First-principles data

Within PBE, Cu$_2$NiSn (Cmcm) ((001) plane strained biaxially by -1%) is found to have a largest Ni–ligand distance in the first coordination shell of 2.833 Å and a lattice strain perpendicular to the (001) planes of 0.945 %.

Within PBE, anatase-type ZrO$_2$ is found to have a lowest ω$_{opt}$(Γ) (< 0 if imaginary) of 132.8 cm⁻¹.

Mg4CuGaO6 (P2/m) (at 4 GPa) was studied in mBJ, where its conduction-band effective mass equals 0.52 mₑ.

NaCdSb (Pnma) ((100) plane strained biaxially by -1.2%) was studied in SevenNet-0 (machine-learned potential), where its E(ε) − E(0) equals 1.124 meV per atom and its mean biaxial stress (tension positive) equals -0.536 GPa.

Within r2SCAN, InBr (Cmcm) (external pressure of 4.5 GPa) is found to have a largest Br–ligand distance in the first coordination shell of 3.138 Å and a ΔV/V$_0$ of -14.74 %.

Within PBEsol, SbVSe2Te2 (P2/m) (+1% biaxial strain in the (100) plane) is found to have a largest Se–ligand distance in the first coordination shell of 2.783 Å and a lattice strain perpendicular to the (100) planes of -1.277 %.

Ca$_3$NSb (Pm$\bar{3}$m) (fixed Ca$_3$NBi cell) was studied in MACE-MPA-0 (machine-learned potential), where its bulk modulus B equals 52 GPa.

Within GFN1-xTB (tight binding), Ti$_4$CN$_3$ (Pmmm) (remark: without LO-TO splitting) is found to have a highest phonon wavenumber at q = 0 (without LO–TO splitting) of 544 cm⁻¹.

ordered GaSe$_{0.25}$S$_{0.75}$ (P3m1) ((0001) plane strained biaxially by -2.4%) was studied in PBE+D3(BJ), where its lattice strain perpendicular to the (0001) planes equals 1.183 %.

double perovskite Cs$_2$CuBiCl$_6$ (Fm$\bar{3}$m) was studied in rev-vdW-DF2, where its computed band gap equals 0.73 eV.

TiTaO$_4$ (Cmmm) ((100) plane strained biaxially by +1%) was studied in PBEsol, where its net magnetization equals 0.11 Bohr magnetons per atom.

ordered AlSb$_{0.75}$P$_{0.25}$ (Amm2) (Ima2-type ordering) was studied in PBEsol, where its energy relative to the ordered P$\bar{4}$3m structure equals 9.590 meV per atom.